Calculated properties

Q: What does DFT-LDA give for Zn3CdS4 (space group P-43m) (remark: doubtful: it includes the strain energy of another functional's geometry)?
A: The energy of mixing from ZnS and CdS in the F-43m structure is 15.29 meV/atom.

Task: estimate the DFT-LDA result for ZnCdS2 (space group P-4m2) (remark: doubtful: it includes the strain energy of another functional's geometry).
Answer: energy of mixing from ZnS and CdS in the F-43m structure 16.13 meV/atom

Q: What does Stillinger-Weber (force field) give for ordered Zn0.25Cd0.75S (space group P-43m)?
A: The energy of mixing from ZnS and CdS in the F-43m structure is 16.88 meV/atom.